Computed values

1. CuCl3 (C2/m): PBEsol+D3(BJ) magnetic moment 0.00 μB/atom
2. Cu2MnSiSe4 (I-42m): DFT (r2SCAN) magnetic moment 0.62 μB/atom
3. Sr3NiO4 (R-3c): hybrid DFT (HSE06) magnetic moment 0.25 μB/atom
4. Lu3MoO6 (R-3), same cell size and shape as Y3MoO6: hybrid DFT (HSE06) magnetic moment 0.30 μB/atom